Computed values

r2SCAN0 run on Ca2BiO2(AsO4) (Cmc21) finished: formation energy = -2.3 eV/atom
r2SCAN run on Ti₃C₂ MXene (P6₃/mmc, No. 194) finished: formation energy = -0.8 eV/atom
LDA run on La₂Cu₂Ag (Cmmm, No. 65) finished: formation energy = -0.2 eV/atom
r2SCAN+rVV10 run on Ba₃In₂O₆ (I4/mmm, No. 139) finished: formation energy = -2.5 eV/atom
r2SCAN run on Gd₃LuTa₁₂O₃₆ (Cm, No. 8) finished: formation energy = -3.3 eV/atom
HSE06+D3 run on SrPb₃S₄ (R-3m, No. 166) finished: formation energy = -1.1 eV/atom
r2SCAN+rVV10 run on ZrTi₂O (Cmmm, No. 65) finished: formation energy = -1.6 eV/atom
r2SCAN+rVV10 run on Y6In3O2 (I4/mmm) finished: formation energy = -1.5 eV/atom
r2SCAN run on AgZn₂GaS₄ (I-42m, No. 121) finished: formation energy = -0.8 eV/atom
PBEsol run on CuGeSiP₃ (Cm, No. 8) finished: formation energy = -0.2 eV/atom
r2SCAN+U run on Cu₇Cr₈SnO₃₂ (P-1, No. 2) finished: formation energy = -1.4 eV/atom
r2SCAN+rVV10 run on Ba2Pt2In (C2/c) finished: formation energy = -0.8 eV/atom